Crystal, Theory, Remark, Peak energy of the proposed reaction pathway with respect to the separately adsorbed reactants [eV]
HCl* + O* -> OH* + Cl* step on the Mo(321) slab, rev-vdW-DF2, this method missed its lab check; a lower minimum lies just before the saddle; no saddle was found on the path; the top lies below the separated reactants or products, -0.10
reaction step from Al(CH3)2* and RuOF4* to Al(CH3)2F* and RuOF3* on the Ru(0001) facet, r2SCAN+rVV10//rev-vdW-DF2, "the same calculation in rev-vdW-DF2 missed its lab check; no saddle, as the path falls straight to the products; a reactant or product has no intact minimum; further bonds break past the saddle; the top lies below the separated reactants or products", -0.01